Calculated properties

Q: What does PW91 give for ordered PtGe₀.₅Si₀.₅ (space group Pmc2₁) (-3% equibiaxial strain in (001))?
A: The D(E) averaged from about 0.2 eV below to about 0.2 eV above EF is 0.258 states/eV per atom.

Q: What does PBE give for Al₂Sc₅N₇ (space group R-3m)?
A: The unit-cell parameter a is 3.116 Å, the c is 53.09 Å, the ρ is 4.205 g/cc, the average nearest-neighbour interatomic distance is 2.185 Å, the smallest first-neighbour distance of aluminum is 2.127 Å and the distance from aluminum to the furthest atom in its first coordination sphere is 2.127 Å.

Task: estimate the SCAN result for TaTiO4 (space group Pmmm).
Answer: calculated energy band gap 0.0 eV

Task: estimate the LDA (VWN) result for HfTa3Si4 (space group Pmma).
Answer: D(E) averaged from about 0.4 eV below to about 0.4 eV above EF 0.406 states/eV per atom

Q: What does PBEsol give for Hf₄La₂LiNaO₁₂ (space group P1)?
A: The calculated energy band gap is 3.8 eV.

Q: What does PBEsol give for W₂AlCuO₈ (space group P2) (remark: doubtful)?
A: The hole effective mass (harmonic mean over directions) is 1.837 m₀.

Task: estimate the PBE result for Sn₃VS₈ (space group R-3m).
Answer: ρ 3.930 g/cc, average nearest-neighbour interatomic distance 2.490 Å, unit-cell parameter a 7.473 Å, c 17.39 Å and mean distance d_avg of the 6 nearest atoms from the V site 2.410 Å

Q: What does MACE-MPA-0 (machine-learned potential) give for WHfO₅ (space group Pm) (+1.5% equibiaxial strain in (100))?
A: The volume is 15 Å^3/atom.

In the lab, unstrained SnMn3N (T1 tetragonal (c/a > 1)) shows an ordered moment of 3.5 μB (for Mn, Mn(III) site, approximate, preliminary data, neutron diffraction).
Q: What does LAK give for SnMn₃N (space group R-3m) (+1% equibiaxial strain in (0001))?
A: The D(E) averaged from about 0.4 eV below to about 0.4 eV above EF is 0.376 states/eV per atom and the largest single-site spin moment (m_max) is 3.464 μB.

Task: estimate the PBE+D3(BJ) result for CdHg2Zn2S5 (space group Imm2) (+1.5% biaxial strain in the (010) plane).
Answer: conduction-band effective mass 0.08 m₀

Task: estimate the LDA result for ScSnSe2I (space group I-4m2).
Answer: calculated minimum direct band gap 0.517 eV

Task: estimate the HSE06@PBE result for a nanosheet of ordered Mo₀.₇₅W₀.₂₅S₂ (in-plane εxx = εyy = +1.6%).
Answer: electron affinity χ 4.1 eV